formula & symmetry & functional & remark & maximum zone-center phonon frequency (no LO-TO splitting) [cm⁻¹] \\
\hline
titanium niobium germanide (TiNb$_{2}$Ge$_{2}$) & #127 & DFT (PBEsol) & without LO-TO splitting & 324 \\
manganese iron sulfide (MnFeS$_{3}$) & #11 & DFT (PBEsol) & without LO-TO splitting & 384 \\